Mn3S4Se2 [P3m1] was studied in r²SCAN+rVV10, where its fractional change in magnetic moment per fractional change in volume equals -0.24 and its bulk modulus of elasticity equals 20.6 GPa. Within r2SCAN, BFe [I4_1/amd] is found to have a fractional change in magnetic moment per fractional change in volume of 1.26. Within r2SCAN, HfTi4Al [Cmmm] is found to have a fractional change in magnetic moment per fractional change in volume of 18.4. Within r2SCAN, IrLa2Sr [R3m] is found to have a fractional change in magnetic moment per fractional change in volume of -1.22 and a bulk modulus of elasticity of 22.4 GPa. Within r2SCAN, Ga3RhV12 [Pmmm] is found to have a fractional change in magnetic moment per fractional change in volume of 15.8 and a bulk modulus of elasticity of 151 GPa. Ba8N2Pd [C2/m] was studied in r²SCAN+rVV10, where its fractional change in magnetic moment per fractional change in volume equals -0.76. Within r2SCAN, Hf3TaV8 [P3m1] is found to have a fractional change in magnetic moment per fractional change in volume of 10.7. C4Cr16Si [C2/m] was studied in r2SCAN, where its fractional change in magnetic moment per fractional change in volume equals 5.07 and its bulk modulus of elasticity equals 121 GPa.